{"compound": "cesium rhodium fluoride (Cs3RhF6)", "space_group": "R-3", "system": "Rb_Cs (site 1 of 2), 1 out of 9", "method": "SOGGA11", "remark": "doubtful: this method may have relaxed the cell to another structure than the given one", "energy of substitution [eV]": -0.17}
{"compound": "intermetallic MgSc3In2(110) slab", "space_group": "P4/mmm", "system": "film thickness 5.0 Å", "method": "SCAN+rVV10", "calculated band gap [eV]": 0.00}
{"compound": "VTc", "space_group": "Pm-3m", "system": "(110) surface, 6.3 Å film", "method": "r2SCAN+SOC", "work function φ [eV]": 4.82}
{"compound": "VWIr2", "space_group": "P4/mmm", "system": "neutral Ir vacancy, 32-atom cell, from the pure elements", "method": "SevenNet-0 (machine-learned potential)", "energy of formation [eV]": 2.93}